| Crystal | Case | Theory | Remark | ΔE_seg,FS from substitutional bulk Cu, minimum-energy site on either fracture surface, negative if bound [eV] |
|---|---|---|---|---|
| Al at the [001] Σ13 (510) symmetric tilt grain boundary in fcc Cu | one solute atom per 0.98 nm² | r2SCAN | not checked against measurements | -0.09 |